First-principles data

PBEsol run on dehydrated a-SiO2 with 1.4 free OH groups per nm² and strained, exposed Si atoms, band of the bend of OH bonded to Si (one mode per cell) at the reacting site before the step O-H* + HfCl4 → O-HfCl3* + HCl, lateral cell size 1.5 nm² (remark: not checked against measurements; one small patch, and a learned potential made the glass; rough, from few k-points) finished: infrared intensity (per cell, summed over both in-plane directions) = 280 km/mol